First-principles data

HSE06 predicts that Ba2GaNbO6 in Fm-3m has a magnetic moment of 0.00 μB/atom. r²SCAN+rVV10 gives KPtGaSe4 in Pnma a magnetic moment of 0.00 μB/atom. r2SCAN predicts that La₂OSeF₂ in P6₃/m has a magnetic moment of 0.00 μB/atom. r2SCAN predicts that KGdC₂O₆ in Pmc2₁ (remark: the magnetic order is undecided) has a magnetic moment of 0.70 μB/atom. PBEsol predicts that Ti₈Sc₁₁Sb₈Te₃ in I4/mmm has a magnetic moment of 0.00 μB/atom. r²SCAN+rVV10 predicts that Ga₄In₂S₉ in Cmc2₁ has a magnetic moment of 0.00 μB/atom. r2SCAN gives Cu6ZnO8 in Fm-3m (remark: the magnetic order is undecided) a magnetic moment of 0.13 μB/atom. r2SCAN gives MoSeS in Cm a magnetic moment of 0.00 μB/atom.